HSE06 run on wurtzite GaN [P6_3mc, No. 186], Mg-In pair (Mg_{Ga}–In_{Ga}), charge 0, spin 1/2, about C1 symmetry, nucleus: Ga with 4 N at 1.92 to 1.95 Å, 5.05 Å from the atom with the most spin (remark: may not be the lowest state of this charge; the cell is far too small for this state; sensitive to the k-mesh; the isotropic part lacks core polarization) finished: smallest-magnitude principal value of the ⁶⁹Ga hyperfine tensor = -31.0 MHz, intermediate-magnitude principal value of the ⁶⁹Ga hyperfine tensor = -35.3 MHz, largest-magnitude principal value of the ⁶⁹Ga hyperfine tensor = -36.3 MHz
HSE06 run on beta-Ga2O3 [C2/m, No. 12], Sn-Be pair (Sn_{Ga}–Be_{Ga}), charge +1, spin 1/2, on the Ga site with 4 O at a mean 1.84 Å and the Ga site with 6 O at a mean 2.00 Å, about Cs symmetry, nucleus: Ga with 6 O at 1.92 to 2.10 Å, 2.1 Å from the atom with the most spin, mean of 2 alike (remark: the isotropic part lacks core polarization) finished: smallest-magnitude principal value of the ⁶⁹Ga hyperfine tensor = -47.1 MHz, intermediate-magnitude principal value of the ⁶⁹Ga hyperfine tensor = -47.4 MHz, largest-magnitude principal value of the ⁶⁹Ga hyperfine tensor = -49.8 MHz